Crystal & Space group & Method & Mixing enthalpy with respect to P3m1 InAl2As2P and P3m1 InGa2As2P [meV per atom] \\
\hline
In2Al3GaAs4P2 & Cm & HSE06 hybrid DFT & -2.638 \\